Calculations on a (100)-oriented surface of intermetallic VRuAg₂ (P4/nmm, tetragonal) (film thickness 8.8 Å) with HSE06 yield a computed band gap of 0.0 eV.
With SCAN+rVV10, we obtain for a (010)-oriented surface of HgRbF₂Br (P2₁/m, monoclinic) (film thickness 9.7 Å) an electron affinity of 3.7 eV.